DFT results

Ni2O9V4 in P-3c1 | r2SCAN meta-GGA | maximum local magnetic moment 1.52 Bohr magnetons | magnetic polarization J 0.16 T | lowest energy among non-FM spin configurations, referenced to FM -83 meV per magnetic atom
Al2MgN4Si in Pmn21 | r2SCAN+rVV10 | bulk modulus B0 201 GPa
AuSe4Sn5 in I4/mmm, neutral Va_{Se} | r2SCAN+rVV10 | change in net spin moment caused by a single vacancy 0.00 Bohr magnetons
Rb3NaRu2O8 in P-3m1, neutral O vacancy, O-rich | r2SCAN meta-GGA | defect formation enthalpy ΔHf 2.12 eV